DFT results

When an O atom (bonded to Mo) of intact adsorbed MoOCl4 on α-quartz SiO2(0001) with 9.7 geminal silanols per nm² (coverage 0.70 per nm²) is calculated with r²SCAN on r²SCAN+rVV10 geometries, the Q_Bader of O (ground state) is -0.64 e.

We ran r²SCAN on r²SCAN+rVV10 geometries on an O atom (bonded to C and Hf, and to Hf of the surface; one of 2 alike) of intact adsorbed Hf(OMe)4 on monoclinic HfO₂(1̄11) hydroxylated to 2.3 bridged and 2.3 terminal OH groups/nm² (at a coverage of 0.76/nm²) (remark: a bond of the surface opens) and found that its Q_Bader of O (ground state) is -1.25 e, its Bader charge of O with the core hole (hole charge included) is -0.74 e, its Bader electrons gained by the adsorbate upon core-hole creation (overestimates the charge transfer) is 0.22 and its range (max − min) of O 1s shifts over like atoms in the initial-state approximation is 0.31 eV.

We ran DFT-r2SCAN on a germanium atom occupying an aluminum lattice site neighboring a chlorine atom occupying an oxygen lattice site in alpha-Al₂O₃ (net charge 0 e) and found that its O Bader charge averaged over 2 atoms located 3.4 Å from the center of the defect is -1.67 e, its O Bader charge averaged over 2 atoms located 3.7 Å from the center of the defect is -1.68 e, its net atomic charge from Bader analysis for one O atom 4.0 Å from the center of the defect is -1.68 e, its net atomic charge from Bader analysis for one O atom 4.3 Å from the center of the defect is -1.67 e, its net atomic charge from Bader analysis for one O atom 4.8 Å from the center of the defect is -1.68 e and its net atomic charge from Bader analysis for one O atom 5.0 Å from the center of the defect is -1.67 e.